polar Pca2₁ phase of ZrO₂ with 6.25 cat.% Mg and compensating vacancies on 3.12% of O sites, (001) layer under equibiaxial strain of +2%, one Zr₃₀Mg₂O₆₂ special quasi-random cell, domain-wall-free switching with interchange of spacer and polar sublayers by HSE06 on r²SCAN+rVV10 geometries → calculated E_gap (at the transition state) 5.32 eV
antipolar Pbca-ZrO₂ with 3.12% of the host cations replaced by magnesium and 6.25% by niobium, zero stress, one Zr₂₉Nb₂MgO₆₄ special quasirandom structure (SQS) by DFT (r2SCAN) (remark: not checked against measurements) → calculated E_gap (counting any defect levels) 3.57 eV